bare Ru(0001) slab, reaction [C4H9S]* + AlMe2(OiPr) → Me* + [C4H9S]AlMe(OiPr)* (AlMe2(OiPr) = isopropoxodimethylaluminium) at a full inhibitor layer of butanethiol (bound by BuSH → C4H9S* + ½ H2; 5.7 per nm²), less one molecule per cell,, lateral cell area: 1.57 nm² by r2SCAN+rVV10 → Bader charge of the reacting Ru atom at the transition state -0.41 e, Bader charge of the reacting S atom at the transition state -0.38 e, Bader charge of the reacting Al atom at the transition state 2.27 e, Bader charge of the reacting C atom at the transition state -0.33 e